Simulation summary

Within r²SCAN, SrCaAg (P21/c) is found to have a least plasma energy over polarisations of 2.92 eV, a ratio of the second-greatest to the greatest of the three principal plasma energies of 0.90, a share of sunlight that a flat surface absorbs of 27 %, a transmittance of daylight through a film 10 nm thick of 57 %, a plasmonic quality −ε1/ε2 at 633 nm of 1.69 and a reflectance at 633 nm of 75 %.
Hf2Al3 (Fdd2) was studied in r²SCAN, where its density equals 8.12 g/cm³, its energy above competing phases equals 20 meV/atom, its cohesive energy equals 5.22 eV/atom and its states at Fermi level equals 0.45 per eV per atom. Experiment gives it a density of 8.036 g/cm³ (X-ray).
Within the Wannier-Mott model (on r2SCAN's masses and permittivity), Ba3Sc4O9 (R-3m) is found to have a binding energy of the exciton by the Wannier-Mott model of 0.370 eV and a radius of the exciton by the Wannier-Mott model of 4.5 Å.
MgFeCr4O8 (F-43m) was studied in HSE, where its computed least direct gap equals 2.72 eV.
Within r²SCAN, VMn2B4 (Immm) is found to have a density of 5.94 g/cm³, an energy above competing phases of -13 meV/atom, a cohesive energy of 5.76 eV/atom and a states at Fermi level of 0.25 per eV per atom.
Within HSE, Ag2ZnGeTe4 (I-4) is found to have a lattice thermal conductivity in its best direction at 300 K by the Boltzmann equation in HSE06 of 1.63 W/(m K).
an inverse spinel NiFe2O4(013) slab (Imma) was studied in r²SCAN, where its surface energy equals 1.6 J/m2.
α-quartz-type GaAsO4 (P3121) was studied in HSE, where its computed least direct gap equals 5.45 eV.